Calculated properties

## a-InGaZnO$_4$ model prepared by cooling at 3 K/ps, O atom (bonded to 1 In, 1 Ga and 1 Zn; 2.41 Å from the defect) at an O vacancy holding two H (charge 0; as two H on metals; the missing O was bonded to 1 In, 1 Ga and 2 Zn; nearest metals Ga at 1.9 Å, Zn at 2.2 Å, In at 2.4 Å, Zn at 2.5 Å and Ga at 3.5 Å)
HSE06 on r²SCAN geometries results
remark: such values missed their lab check; a learned potential made the glass
quadrupole coupling C_Q of ¹⁷O: 5.78 MHz

## amorphous indium zinc oxide with an atomic In:Zn ratio of 1:2, O atom (bonded to 1 In and 3 Zn; 3.88 Å from the defect) at an O vacancy holding one H (charge -1; as H on metal; the missing O was bonded to 1 In and 2 Zn; nearest metals Zn at 1.8 Å, Zn at 2.0 Å, In at 2.2 Å, In at 3.2 Å and Zn at 3.3 Å)
LAK on r²SCAN geometries results
remark: such values missed their lab check; a learned potential made the glass; it may ionize in a larger cell; metals trap two of the electrons, and in HSE06 such forms are almost never as stable as charge +1
quadrupole coupling C_Q of ¹⁷O: -1.64 MHz

## a-InGaZnO (In:Ga:Zn = 2:2:1), O atom (bonded to 2 In and 1 Ga at 1.82 to 2.18 Å), sample 1, generated by quenching, no defect introduced
LAK on r²SCAN geometries results
remark: such values missed their lab check; a learned potential made the glass
quadrupole coupling C_Q of ¹⁷O: 5.69 MHz

## amorphous gallium zinc oxide with an atomic Ga:Zn ratio of 1:1, O atom (bonded to 3 Ga at 1.85 to 2.01 Å), sample 2, generated by quenching, no defect introduced
HSE06 on r²SCAN geometries results
remark: such values missed their lab check; a learned potential made the glass
quadrupole coupling C_Q of ¹⁷O: 6.18 MHz

## a-InGaZnO (In:Ga:Zn = 1:2:1), O atom (bonded to 2 In and 2 Ga at 1.87 to 2.48 Å), sample 4, generated by quenching, no defect introduced
r2SCAN results
remark: such values missed their lab check; a learned potential made the glass
quadrupole coupling C_Q of ¹⁷O: 2.99 MHz
field-gradient asymmetry η: 0.58

## amorphous gallium zinc oxide with an atomic Ga:Zn ratio of 5:1, O atom (bonded to 3 Ga; 2.61 Å from the defect) at an O vacancy holding one H (charge -1; as H on metal; the missing O was bonded to 2 Ga and 1 Zn; nearest metals Ga at 1.2 Å, Ga at 1.8 Å, Zn at 2.5 Å, Ga at 3.3 Å and Ga at 3.3 Å)
HSE06 on r²SCAN geometries results
remark: such values missed their lab check; a learned potential made the glass; metals trap two of the electrons, and in HSE06 such forms are almost never as stable as charge +1
quadrupole coupling C_Q of ¹⁷O: 5.26 MHz

## amorphous In-Ga-Zn oxide (In:Ga:Zn = 5:1:6), O atom (bonded to 1 In, 1 Ga and 2 Zn; 3.29 Å from the defect) at an O vacancy holding one H (charge -1; as H on metal; the missing O was bonded to 1 In, 1 Ga and 2 Zn; nearest metals Zn at 1.9 Å, Ga at 1.9 Å, In at 2.2 Å, Zn at 2.3 Å and Zn at 3.4 Å)
HSE06 on r²SCAN geometries results
remark: such values missed their lab check; a learned potential made the glass; it may ionize in a larger cell; metals trap two of the electrons, and in HSE06 such forms are almost never as stable as charge +1; the sign means little, as η is near 1
quadrupole coupling C_Q of ¹⁷O: 3.18 MHz

## a-InGaZnO (In:Ga:Zn = 2:1:1), O atom (bonded to 2 In and 1 Zn at 1.94 to 2.14 Å), sample 4, generated by quenching, no defect introduced
r²SCAN with semicore states results
remark: such values missed their lab check; a learned potential made the glass
quadrupole coupling C_Q of ¹⁷O: 5.32 MHz

## a-InGaZnO (In:Ga:Zn = 1:3:2), O atom (bonded to 2 Ga and 1 Zn; 3.31 Å from the defect) at interstitial H (charge +1; as a hydroxyl; nearest metals Zn at 2.4 Å, Zn at 2.5 Å, In at 2.6 Å, Ga at 2.6 Å and In at 2.7 Å)
r2SCAN results
remark: such values missed their lab check; a learned potential made the glass
quadrupole coupling C_Q of ¹⁷O: 5.82 MHz
field-gradient asymmetry η: 0.32

## a-InGaZnO (In:Ga:Zn = 1:3:6), O atom (bonded to 1 Ga and 2 Zn; to 1 Ga and 3 Zn without the defect; 3.01 Å from the defect) at interstitial H (charge -1; as a hydroxyl; nearest metals Zn at 2.5 Å, Zn at 2.6 Å, In at 2.7 Å, Ga at 3.0 Å and Zn at 3.0 Å)
LAK on r²SCAN geometries results
remark: such values missed their lab check; a learned potential made the glass; it may ionize in a larger cell; metals trap two of the electrons, and in HSE06 such forms are almost never as stable as charge +1; includes a lasting rearrangement of the glass
quadrupole coupling C_Q of ¹⁷O: 3.78 MHz

## amorphous indium zinc oxide with an atomic In:Zn ratio of 1:5, O atom (bonded to 2 In and 2 Zn; 3.83 Å from the defect) at an O vacancy holding two H (charge +2; as one H on metal and a hydroxyl; the missing O was bonded to 3 In; nearest metals In at 2.1 Å, In at 2.2 Å, In at 2.9 Å, Zn at 3.5 Å and In at 3.6 Å)
LAK on r²SCAN geometries results
remark: such values missed their lab check; a learned potential made the glass; the sign means little, as η is near 1
quadrupole coupling C_Q of ¹⁷O: -3.03 MHz

## a-InGaZnO (In:Ga:Zn = 3:1:2), O atom (neighbours Ga at 1.87 Å (which has 4 O), In at 2.21 Å (5 O), In at 2.34 Å (5 O), In at 2.52 Å (6 O); 2.53 Å from the defect) at an O vacancy holding one H (charge +1; as H on metal; the missing O was bonded to 2 In, 1 Ga and 1 Zn; nearest metals Zn at 2.0 Å, In at 2.1 Å, Ga at 2.3 Å, In at 2.5 Å and Zn at 3.2 Å)
HSE06 on r²SCAN geometries results
remark: such values missed their lab check; a learned potential made the glass
quadrupole coupling C_Q of ¹⁷O: -2.41 MHz
field-gradient asymmetry η: 0.52

## amorphous In-Zn oxide (In:Zn = 5:1), O atom (bonded to 3 In and 1 Zn at 2.09 to 2.28 Å), defect-free, quenched sample 2
LAK on r²SCAN geometries results
remark: such values missed their lab check; a learned potential made the glass; the sign means little, as η is near 1
quadrupole coupling C_Q of ¹⁷O: 1.69 MHz

## a-InGaZnO (In:Ga:Zn = 4:1:1), O atom (bonded to 2 In and 2 Zn; 3.63 Å from the defect) at interstitial H (charge +1; as a hydroxyl; nearest metals Zn at 2.4 Å, In at 2.5 Å, In at 2.6 Å, In at 2.7 Å and In at 2.7 Å)
HSE06 on r²SCAN geometries results
remark: such values missed their lab check; a learned potential made the glass
quadrupole coupling C_Q of ¹⁷O: 2.25 MHz

## amorphous indium gallium oxide with an atomic In:Ga ratio of 1:5, O atom (bonded to 2 In and 2 Ga at 1.95 to 2.28 Å), sample 1, generated by quenching, no defect introduced
r²SCAN with semicore states results
remark: such values missed their lab check; a learned potential made the glass; the sign means little, as η is near 1
quadrupole coupling C_Q of ¹⁷O: 1.95 MHz

## a-InGaZnO (In:Ga:Zn = 1:4:1), O atom (bonded to 1 In and 2 Ga at 1.87 to 2.18 Å), sample 1, generated by quenching, no defect introduced
LAK on r²SCAN geometries results
remark: such values missed their lab check; a learned potential made the glass
quadrupole coupling C_Q of ¹⁷O: 5.42 MHz